Calculated properties

gaseous (CH2SiH3)2⁺, doublet, cation of: 1,4-disilabutane
functional: ωB97X-D3(BJ)
Hirshfeld group charge of each SiH3: 0.37 e
Hirshfeld group charge of each CH2: 0.13 e
Hirshfeld spin density on each SiH3 group: 0.21
Hirshfeld spin density on each CH2 group: 0.29